Simulation summary

r²SCAN predicts that the scandium niobium germanide ScNb4Ge3 (space group #140) has a shear modulus of 89 GPa and a Young's modulus of 226 GPa.

r²SCAN gives a (10-1)-oriented surface of silver gold aluminum oxide Ag2Au7Al3O6 (space group #12) a work function of 5.2 eV.

r²SCAN predicts that MgHf2ZnAl8 intermetallic (space group #25) has a density of 5.48 g/cm³, a cohesive energy of 3.98 eV/atom and a states at Fermi level of 0.394 per eV per atom.

r²SCAN predicts that the tungsten rhenium silicide W7ReSi4 (space group #5) has a density of 15.35 g/cm³, a cohesive energy of 6.99 eV/atom and a states at Fermi level of 0.47 per eV per atom.

r2SCAN+rVV10 gives a (401)-oriented surface of silver bismuth telluride AgBi2Te4 (space group #12) a work function of 4.7 eV.

r²SCAN predicts that a (221)-oriented surface of tantalum oxide Ta3O2 (space group #123) has a surface energy of 2.0 J/m².

GGA-PBEsol predicts that the sodium titanium oxide Na2Ti5O11 (space group #12) has a volume of 11 Å³ per atom.

r²SCAN predicts that Pb2CuBS4 (space group I-4) has a volume of 20 Å³ per atom.